Computed values

| Crystal | Case | Theory | Remark | Fermi level above the 4H-SiC VBM at which charge states 0 and -1 have equal formation energy [eV] | Fermi level above the 4H-SiC VBM at which charge states 0 and -2 have equal formation energy [eV] | Fermi level above the 4H-SiC VBM at which charge states -1 and -2 have equal formation energy [eV] |
|---|---|---|---|---|---|---|
| O vacancy with added H and OH near the interface of SiO2 on the polar faces of 4H-SiC | 0.9 Å into a-SiO2 from interface 1, SiO2/4H-SiC(0001) (Si face) | TASK | one site in one model; one charge is only metastable; a lower structure may be missing; the same calculation in HSE06 missed its lab check | 3.40 | 3.27 | 3.14 |